Σ9 (221) symmetric tilt boundary about [1-10] in fcc Al, with Bi on an Al site, 0.48 nm² of boundary per Bi atom, tensile test along the boundary normal at T = 0 K, in-plane lattice constants held fixed, 80-site bicrystal, shortest in-plane dimension 5.6 Å, boundary separation 14 Å; RPBE (remark: not checked against measurements); last normal stress before it first gives way 1.0 GPa